Computed values

* trigonal Ni2CoS3 (#156): r²SCAN electrons per atom (filled shells, Ni 3d) 8.6, band centre from the Fermi level (filled shells, Ni 3d) -2.36 eV, electrons per atom (filled shells, Co 3d) 7.5, band centre from the Fermi level (filled shells, Co 3d) -2.70 eV, electrons per atom (filled shells, S 3p) 4.7, band centre from the Fermi level (filled shells, S 3p) -4.46 eV
* Sc2HfP (Cmcm): r²SCAN states at Fermi level with spin-orbit coupling 0.66 per eV per atom, cohesive energy with spin-orbit coupling 5.19 eV/atom